| Crystal | Case | Functional | Remark | Thermochemical threshold Eth(0 K) [eV] |
|---|---|---|---|---|
| gas-phase dissociative ionization e⁻ + ZrCpMe2 → ZrCpMe + CH3⁺ + 2 e⁻ | - | CCSD(T)//ωB97X-D3(BJ) | not checked against measurements | 12.79 |
| the gas-phase ion-pair formation e⁻ + RhCp(N2) → Rh(N2)⁺ + Cp⁻ + e⁻ | - | PBE0-D3(BJ)//ωB97X-D3(BJ) | not checked against measurements; a ground state's spin is unsure | 8.75 |
| gas-phase ion-pair formation e⁻ + Ru(acac)2(CO) → Ru(acac)(CO)⁺ + acac⁻ + e⁻ | acac: acetylacetonato | ωB97M-V//ωB97X-D3(BJ) | not checked against measurements | 8.11 |
| gas-phase dissociative ionization e⁻ + Ta(NtBu)(NH2)2 → Ta(NH2)2 + NtBu⁺ (rearranged) + 2 e⁻ | - | ωB97M-V//ωB97X-D3(BJ) | not checked against measurements | 11.88 |
| gas-phase dissociative ionization e⁻ + TiCp(OMe)3 → TiCp(OMe)2 + OCH3⁺ (rearranged) + 2 e⁻ | - | PBE0-D3(BJ)//ωB97X-D3(BJ) | not checked against measurements | 10.72 |
| the gas-phase dissociative electron attachment e⁻ + PtOCl2 → PtOCl⁻ + Cl | - | r2SCAN-D4//ωB97X-D3(BJ) | not checked against measurements; a ground state's spin is unsure | -1.05 |
| capture of a free electron by vapor-phase SiCl3(OAc) with dissociation to SiCl3⁻ + OAc | - | PBE0-D3(BJ)//ωB97X-D3(BJ) | not checked against measurements | 1.86 |
| the gas-phase dissociative electron attachment e⁻ + Ti(CF3)(OMe)3 → Ti(OMe)3⁻ + CF3 | - | B2GP-PLYP-D3(BJ)//ωB97X-D3(BJ) | not checked against measurements | 2.74 |
| the gas-phase ion-pair formation e⁻ + SnCl2(thf) → SnCl(thf)⁺ + Cl⁻ + e⁻ | thf: tetrahydrofuran | B2GP-PLYP-D3(BJ)//ωB97X-D3(BJ) | not checked against measurements | 6.42 |
| gas-phase dissociative ionization e⁻ + Br2 → Br⁺ + Br + 2 e⁻ | parent molecule: bromine | CCSD(T)//ωB97X-D3(BJ) | - | 13.51 |
| the gas-phase dissociative ionization e⁻ + TaH4 → TaH3⁺ + H + 2 e⁻ | - | CCSD(T)//ωB97X-D3(BJ) | not checked against measurements | 10.76 |
| gas-phase ion-pair dissociation e⁻ + FeCl2(CO) → FeCl(CO)⁺ + Cl⁻ + e⁻ | - | B2GP-PLYP-D3(BJ)//ωB97X-D3(BJ) | not checked against measurements | 8.15 |